DFT results

Crystal	Symmetry	Theory	Static dielectric constant κ
La2 Mg1 O6 Si1	R3̄, rhombohedral	DFT (PBEsol)	25.1